Computed values

When a random alloy of YTi0.25Al0.75O3 (space group Pnma) is calculated with r2SCAN+U, the alloy formation energy relative to the end members is 14.5 meV atom⁻¹, the interaction parameter of mixing Ω_mix is 0.386 eV per shared site, the net spin magnetic moment per atom is 0.05 Bohr magnetons per atom, the mass per unit volume is 5.31 g cm⁻³ and the excess volume relative to Vegard's law is 0.5 %.

When a chemically disordered alloy of MgZnTe (24.4% Mg) (space group F-43m, cubic) is calculated with r2SCAN+rVV10, the alloy formation energy relative to the end members is 12.7 meV atom⁻¹, the interaction parameter of mixing Ω_mix is 0.137 eV per shared site, the mass per unit volume is 5.18 g cm⁻³ and the excess volume relative to Vegard's law is 0.0 %.

When a chemically disordered alloy of Bi2O2Te0.625Se0.375 (space group I4/mmm, tetragonal) is calculated with r2SCAN (remark: The cell didn't keep the structure that is given, since the atoms of one kind of site moved 0.09 Å together, so its values are those of a distorted form), the alloy formation energy relative to the end members is 5.3 meV atom⁻¹, the interaction parameter of mixing Ω_mix is 0.112 eV per shared site, the mass per unit volume is 9.30 g cm⁻³ and the excess volume relative to Vegard's law is 1.5 %.

When a chemically disordered alloy of Ru0.75Ti0.25 (space group P63/mmc, hexagonal) is calculated with r2SCAN, the alloy formation energy relative to the end members is -199.6 meV atom⁻¹, the interaction parameter of mixing Ω_mix is -1.064 eV per shared site, the mass per unit volume is 10.32 g cm⁻³ and the excess volume relative to Vegard's law is -1.8 %.